Calculated properties

r2SCAN+SOC gives the point defect V_Pb (q = 0) in orthorhombic CaPtPb₂O₆ (#65) (30-atom supercell, elemental reference states) (remark: doubtful: it includes the strain energy of another functional's geometry) an E_f of 5.02 eV.

DFT (r2SCAN) predicts that the point defect V_Cs (q = 0) (9-fold site) in triclinic Cs₃SnPSe₇ (#2) (24-atom supercell, elemental reference states) (remark: doubtful: it includes the strain energy of another functional's geometry) has an E_f of 3.88 eV.

DFT-LDA gives a neutral Te-on-S antisite (site 2 of 4) in Mo4S4SeTe3 (Cm) (24-atom cell, from the pure elements) (remark: doubtful: it includes the strain energy of another functional's geometry) an E_f of 1.10 eV.

DFT (PBEsol) predicts that the point defect V_Se (q = 0) (site 1 of 2) in monoclinic La₄BiAsSe₂ (#10) (32-atom supercell, elemental reference states) has an E_f of 4.62 eV.

optB88-vdW predicts that a neutral W vacancy (site 3 of 4) in W4STe7 (Pm) (24-atom cell, from the pure elements) (remark: doubtful: it includes the strain energy of another functional's geometry) has an E_f of 2.24 eV.

DFT (PBEsol) predicts that the point defect Nᵢ (q = 0) in orthorhombic Hf₃N₂O₃ (#36) (32-atom supercell, elemental reference states) has an E_f of 1.45 eV.

DFT (r2SCAN) predicts that the point defect V_Ga (q = 0) in trigonal GaAl₅ (#164) (24-atom supercell, Ga-rich conditions) has an E_f of 0.04 eV.

optB88-vdW predicts that a neutral Rh-on-Al antisite in Sc2Rh5AlB2 (P4/mbm) (40-atom cell, from the pure elements) (remark: doubtful: it includes the strain energy of another functional's geometry) has an E_f of 3.16 eV.

HSE06+D3(BJ) gives the point defect V_Se (q = 0) (site 6 of 6) in trigonal ordered Ga₀.₈₇₅Al₀.₁₂₅Se₀.₇₅S₀.₂₅ (#156) (48-atom supercell, elemental reference states) (remark: doubtful: it includes the strain energy of another functional's geometry) an E_f of 3.32 eV.

PET-MAD-S 1.6 (machine-learned potential) gives the point defect V_Ba (q = 0) (next to 8 Ba) in tetragonal Ba₅Ca (#123) (24-atom supercell, Ca-rich conditions) an E_f of 0.93 eV.

DFT (PBEsol) gives a neutral Pt vacancy (site 2 of 4) in Ca2ScPt7P3 (I-4m2) (26-atom cell, from the pure elements) an E_f of 1.78 eV.

mBEEF gives the point defect Al_In (q = 0) in tetragonal MgInAl (#129) (54-atom supercell, elemental reference states) (remark: doubtful: it includes the strain energy of another functional's geometry) an E_f of 0.36 eV.

WC gives the point defect S_Se (q = 0) in tetragonal ordered ZnS₀.₂₅Se₀.₂₅Te₀.₅ (#82) (32-atom supercell, elemental reference states) (remark: doubtful: it includes the strain energy of another functional's geometry) an E_f of -0.34 eV.

hybrid DFT (HSE06) predicts that the point defect Cu_Pd (q = 0) in tetragonal TaPd₂Cu (#139) (32-atom supercell, elemental reference states) (remark: doubtful: it includes the strain energy of another functional's geometry) has an E_f of 1.63 eV.

DFT (PBEsol) predicts that the point defect P_Ni (q = 0) in tetragonal Nb₄NiP (#124) (24-atom supercell, elemental reference states) has an E_f of -2.32 eV.

hybrid DFT (HSE06) predicts that a neutral Mg interstitial in Ba2MgP2 (Ibam) (30-atom cell, from the pure elements) (remark: doubtful: it includes the strain energy of another functional's geometry) has an E_f of 1.91 eV.

hybrid DFT (HSE06) gives the point defect Pᵢ (q = 0) in monoclinic ordered In₀.₃₇₅Al₀.₆₂₅P₀.₁₂₅As₀.₈₇₅ (#6) (32-atom supercell, elemental reference states) (remark: doubtful: it includes the strain energy of another functional's geometry) an E_f of 3.33 eV.

SOGGA predicts that a neutral Pt vacancy in TiCo2Pt (P4/mmm) (32-atom cell, from the pure elements) (remark: doubtful: it includes the strain energy of another functional's geometry) has an E_f of 3.89 eV.

DFT (PBEsol) gives the point defect Hᵢ (q = 0) in tetragonal Y₂RuCoSi₂ (#115) (24-atom supercell, elemental reference states) an E_f of -0.73 eV.

hybrid DFT (HSE06) gives the point defect Zr_Co (q = 0) in monoclinic Hf₂Zr₂Co₂In₅ (#10) (33-atom supercell, elemental reference states) (remark: doubtful: it includes the strain energy of another functional's geometry) an E_f of 3.11 eV.

PET-OMat-S (machine-learned potential) predicts that a neutral As interstitial in Ga3BN2As2 (Cm) (32-atom cell, from the pure elements) has an E_f of 2.86 eV.

PET-MAD-S 1.6 (machine-learned potential) predicts that the point defect Rh_La (q = 0) in trigonal La₃Rh₂AgIn₃ (#157) (27-atom supercell, elemental reference states) has an E_f of 2.52 eV.

r2SCAN+SOC predicts that the point defect Al_W (q = 0) in tetragonal Ti₂WAl (#123) (32-atom supercell, elemental reference states) has an E_f of -0.76 eV.

AM05 gives the point defect V_Lu (q = 0) in cubic Rb₂LiLuCl₆ (#225) (40-atom supercell, elemental reference states) (remark: doubtful: it includes the strain energy of another functional's geometry) an E_f of 11.16 eV.